r2SCAN+rVV10 gives K2CeYSe4 (P2/m) a C11 of 80.8 GPa, a C12 of 22.0 GPa, a C13 of 23.2 GPa, a C22 of 79.9 GPa, a C23 of 23.4 GPa and a C33 of 59.6 GPa.
r2SCAN+U gives Sr4Fe3InO12 (Im-3m) a C11 of 280 GPa, a C12 of 92.4 GPa and a C44 of 91.6 GPa.
r2SCAN predicts that AgBi(CO3)2 (C2/c) (remark: elastically unstable) has a C44 of -3.0 GPa, a C55 of 32.1 GPa, a C66 of 29.4 GPa, a C15 of 14.2 GPa, a C25 of 8.2 GPa and a C35 of 29.8 GPa.
r2SCAN+rVV10 gives NiPdTaTe3 (P21/m) a C11 of 38.5 GPa, a C12 of 29.3 GPa, a C13 of 23.3 GPa, a C22 of 76.8 GPa, a C23 of 40.7 GPa and a C33 of 84.1 GPa.
r2SCAN+rVV10 predicts that Sr3N (P63/mcm) has a C11 of 34.4 GPa, a C12 of 10.6 GPa, a C13 of 4.3 GPa, a C33 of 83.3 GPa and a C44 of 4.0 GPa.
r2SCAN+rVV10 gives Rb2Li2CeSe4 (C2/m) a C46 of 1.7 GPa.
r2SCAN+rVV10 predicts that AlGeSe3 (No. 162) has a C11 of 134 GPa, a C12 of 35.9 GPa, a C13 of 8.1 GPa, a C33 of 32.0 GPa, a C44 of 5.1 GPa and a C15 of 2.4 GPa.
r2SCAN gives zinc succinate (ZnH4C4O4) (No. 5) a C44 of 12.6 GPa, a C55 of 20.6 GPa, a C66 of 21.8 GPa, a C15 of 22.4 GPa, a C25 of 2.9 GPa and a C35 of 16.0 GPa.
r2SCAN gives RbTeF5 (Pnma) a C11 of 22.2 GPa, a C12 of 13.4 GPa, a C13 of 10.4 GPa, a C22 of 30.5 GPa, a C23 of 11.5 GPa and a C33 of 26.2 GPa.
r2SCAN+rVV10 predicts that rock-salt YSb (Fm-3m) has a C11 of 160 GPa, a C12 of 18.7 GPa and a C44 of 28.3 GPa.
r2SCAN+U gives Mo4La5O16 (No. 1) a C11 of 238 GPa, a C12 of 112 GPa, a C13 of 104 GPa, a C22 of 235 GPa, a C23 of 103 GPa and a C33 of 172 GPa.
r2SCAN+U predicts that SrZnNiP2O8 (No. 2) has a C45 of 1.2 GPa, a C46 of 2.3 GPa and a C56 of 7.6 GPa.
r2SCAN predicts that V3Mo2 (R-3m) has a C11 of 317 GPa, a C12 of 175 GPa, a C13 of 191 GPa, a C33 of 278 GPa, a C44 of 95.5 GPa and a C14 of 29.5 GPa.
r2SCAN+rVV10 gives C2H6N4O4PRb (No. 43) a C44 of 11.8 GPa, a C55 of 13.5 GPa and a C66 of 24.7 GPa.
r2SCAN gives SrCa6Zn2 (C2/m) a C11 of 38.8 GPa, a C12 of 13.5 GPa, a C13 of 10.4 GPa, a C22 of 38.2 GPa, a C23 of 11.5 GPa and a C33 of 39.4 GPa.
r2SCAN+rVV10 gives MnSr5S6 (No. 12) a C44 of 39.6 GPa, a C55 of 41.7 GPa, a C66 of 33.1 GPa, a C15 of -10.6 GPa, a C25 of 8.1 GPa and a C35 of -0.8 GPa.
r2SCAN predicts that InZr4Sc (No. 65) has a C44 of 57.1 GPa, a C55 of 67.3 GPa and a C66 of 50.6 GPa.
r2SCAN gives n = 3 Ruddlesden–Popper Ti3Sr4O10 a C11 of 308 GPa, a C12 of 87.6 GPa, a C13 of 95.2 GPa, a C33 of 290 GPa, a C44 of 90.2 GPa and a C66 of 107 GPa.
r2SCAN+rVV10 predicts that C10H10CaO8S2 (P-1) has a C45 of 0.6 GPa, a C46 of -0.2 GPa and a C56 of -0.8 GPa.
r2SCAN gives In2Sr2Ge3 (No. 12) a C11 of 80.0 GPa, a C12 of 21.8 GPa, a C13 of 23.6 GPa, a C22 of 83.1 GPa, a C23 of 34.0 GPa and a C33 of 81.4 GPa.
r2SCAN predicts that Sn4InLa3 (No. 42) has a C11 of 109 GPa, a C12 of 36.5 GPa, a C13 of 24.4 GPa, a C22 of 108 GPa, a C23 of 25.8 GPa and a C33 of 116 GPa.
r2SCAN+rVV10 predicts that Y3In3TiSe8 (R-3m) has a C11 of 80.6 GPa, a C12 of 19.2 GPa, a C13 of 17.9 GPa, a C33 of 57.9 GPa, a C44 of 25.6 GPa and a C14 of -9.0 GPa.
r2SCAN gives Mo3B2 (No. 71) (remark: elastically unstable) a C44 of -12.3 GPa, a C55 of 194 GPa and a C66 of 240 GPa.
r2SCAN+rVV10 gives BaSrAs2 (P-62m) a C11 of 67.1 GPa, a C12 of 29.2 GPa, a C13 of 27.2 GPa, a C33 of 69.8 GPa and a C44 of 28.3 GPa.
r2SCAN+U predicts that Na2Mn(SO4)2·4H2O (No. 14) has a C44 of 19.7 GPa, a C55 of 19.7 GPa, a C66 of 26.1 GPa, a C15 of -0.1 GPa, a C25 of 0.7 GPa and a C35 of 2.2 GPa.
r2SCAN predicts that AgSrBa (No. 12) has a C46 of -1.0 GPa.
r2SCAN gives GaNi4Ge3 (No. 8) a C46 of -9.0 GPa.
r2SCAN+rVV10 gives C8H13N2O5P (No. 7) a C46 of -0.4 GPa.
r2SCAN gives Ir2Al8Si (C2/m) a C11 of 297 GPa, a C12 of 86.9 GPa, a C13 of 71.1 GPa, a C22 of 198 GPa, a C23 of 93.4 GPa and a C33 of 262 GPa.
r2SCAN gives Cu2Pt4Fe3 (No. 12) a C44 of 116 GPa, a C55 of 62.7 GPa, a C66 of 95.8 GPa, a C15 of 47.4 GPa, a C25 of -1.2 GPa and a C35 of -24.8 GPa.
r2SCAN+rVV10 predicts that C11H5F4NO (No. 2) has a C11 of 28.9 GPa, a C12 of 13.9 GPa, a C13 of 10.3 GPa, a C22 of 35.3 GPa, a C23 of 19.3 GPa and a C33 of 20.8 GPa.
r2SCAN gives Zr5S8 (No. 12) a C11 of 104 GPa, a C12 of 42.8 GPa, a C13 of 42.5 GPa, a C22 of 135 GPa, a C23 of 40.4 GPa and a C33 of 139 GPa.